compound	symmetry	method	result
ZnInON	Pca2_1, No. 29	r2SCAN+rVV10	density ρ 6.44 g/cm³; E_compound − E_competing phases 33 meV atom⁻¹; E_coh 3.87 eV/atom
Ta4SiB(102) slab	P4/mcc, No. 124	DFT-r2SCAN	E_surf 3.07 J/m2
dolomite-type SrSn(BO3)2	R-3	an independent-particle absorption spectrum (r2SCAN, shifted to HSE06's gap)	calculated absorption onset offset E_onset − Eg 0.55 eV; Δn(589 nm) 0.069; refractive index at 589 nm 1.72
BaSb3	C2/m	DFT-r2SCAN	density ρ 5.83 g/cm³; E_compound − E_competing phases -23 meV atom⁻¹; E_coh 3.11 eV/atom; DOS(EF) 0.10 per eV per atom